Computed values

| compound | symmetry | case | method | quadrupolar coupling constant of ⁹¹Zr [MHz] | quadrupole asymmetry parameter | atomic spin population (Voronoi partitioning) [electrons] | s-projected spin magnetization within the atom's PAW sphere [electrons] | atomic d spin population ρd (PAW sphere) [electrons] |
|---|---|---|---|---|---|---|---|---|
| monoclinic ZrO2 | P21/c | N on O's site, charge +2, spin 1/2, on the O site with 3 Zr at a mean 2.09 Å, about C1 symmetry, nucleus: Zr with 6 O at 2.06 to 2.27 Å and 1 N at 2.26 Å, 2.26 Å from the atom with the most spin | HSE06 hybrid DFT | 21.1 | 0.49 | -0.005 | -0.002 | -0.005 |